1. rhombohedral CsPtF6 in R-3m: r2SCAN meta-GGA magnetic moment per atom 0.12 Bohr magnetons per atom
2. rhombohedral Sc4Ni2Ru in R-3m, 99Ru Mössbauer resonance: r2SCAN meta-GGA Ru Mössbauer shift δ (w.r.t. Ru metal) 0.01 mm/s, eQV_zz(Ru) 0.05 mm/s, ruthenium electric field gradient (Vzz) 0.65 ×10²¹ V/m², ruthenium electric field gradient (EFG) asymmetry parameter 0.00
3. trigonal RbSrHoBr6 in P-31c: r2SCAN+rVV10 mh* (ab plane) 16 m₀, m*h,∥c 2.0 m₀
4. rhombohedral Ba2La2CoW2O12 in R-3m: r2SCAN+U linear pressure coefficient of Eg -16.3 meV/GPa, calculated band gap volume deformation potential 1.99 eV, calculated volume deformation potential of the minimum direct band gap 1.76 eV, d ln μ/d ln V of the magnetic moment μ -0.02, bulk modulus B 122 GPa
5. monoclinic Sr2UNpO6 in P21/c: r2SCAN+U shifted to the HSE06 gap refractive index at 589 nm at 24° to the c axis 2.15, index of refraction along b at a wavelength of 589 nm 2.16, RI at 589 nm (vibration direction 11° from a) 2.18
6. rhombohedral EuNi6S8 in R-3, 151Eu Mössbauer resonance: r2SCAN meta-GGA isomer shift (IS) at the Eu site relative to EuF3 -10.7 mm/s, eQV_zz(Eu) -13.59 mm/s, europium electric field gradient (Vzz) -10.8 ×10²¹ V/m², europium electric field gradient (EFG) asymmetry parameter 0.00
7. monoclinic LiSrRu2O8 in C2/m: r2SCAN meta-GGA Bader partial charge averaged over Li sites 0.92 e, Bader partial charge averaged over Sr sites 1.70 e, Bader partial charge averaged over Ru sites 2.20 e, Bader partial charge averaged over O sites -0.88 e
8. orthorhombic MgZr3PdPt2In2 in Amm2: r2SCAN meta-GGA partial DOS of Zr 4d states at EF per eV and Zr atom 0.68, partial DOS of Pd 4d states at EF per eV and Pd atom 0.12, partial DOS of Pt 5d states at EF per eV and Pt atom 0.15, partial DOS of In 5s states at EF per eV and In atom 0.024, partial DOS of In 5p states at EF per eV and In atom 0.30
9. rhombohedral BaCuAl2 in R-3m: r2SCAN meta-GGA ρλ along the worst axis 26.5 ×10⁻¹⁶ Ω m², current spin polarisation P -8 %
10. tetragonal LiCd2GaS4 in I-42m: HSE06 hybrid DFT calculated bandgap energy 3.07 eV
11. monoclinic Tl3Sc2US6 in C2/m: HSE06 hybrid DFT calculated min. direct gap 0.94 eV
12. tetragonal AuSn2 in I4/mcm: r2SCAN meta-GGA tin electric field gradient (Vzz) 7.02 ×10²¹ V/m², tin electric field gradient (EFG) asymmetry parameter 0.95